{"formula": "monoclinic HfO2(001) hydroxylated with 7.6 bridging OH/nm²", "case": "recoil ejection of H from the surface, kick along the outward normal to the H atom, which has 1 H-O bond to the surface and is outermost, 1.06 nm² cell at 0 K", "xc": "PBEsol on r2SCAN geometries", "remark": "not checked against measurements", "neutral H removal energy at frozen geometry [eV]": 5.31}
{"formula": "Si(100)-(2×1), with one H on each dimer atom, then modified (added HCl: 3.4 per nm²)", "case": "recoil ejection of H from the surface, kick along the outward normal to the H atom, which has 1 H-Si bond to the surface and lies 2.10 Å below the highest atom, 1.18 nm² cell at 0 K", "xc": "PBEsol on r2SCAN geometries", "remark": "the same calculation in r2SCAN missed its lab check on differences between elements' cohesive energies", "neutral H removal energy at frozen geometry [eV]": 3.50}
{"formula": "α-cristobalite SiO2(101) with 4.9 OCH3 per nm²", "case": "recoil ejection of SiO(CH3) from the surface, kick along the outward normal to the group SiO(CH3) as a whole, which has 3 Si-O bonds to the surface and whose Si lies 3.33 Å below the highest atom, 1.63 nm² cell at 0 K", "xc": "RPBE on r2SCAN geometries", "remark": "not checked against measurements", "E_removal (neutral SiO(CH3) to infinite separation, unrelaxed) [eV]": 14.38}
{"formula": "clean Mo(110) + 7.2 S/nm²", "case": "recoil ejection of S from the surface, kick along the outward normal to the S atom, which has 4 S-Mo bonds to the surface and lies 0.01 Å below the highest atom, 0.84 nm² cell at 0 K", "xc": "r2SCAN+rVV10 on r2SCAN geometries", "remark": "the same calculation in r2SCAN missed its lab check on differences between elements' cohesive energies", "neutral S removal energy at frozen geometry [eV]": 6.14}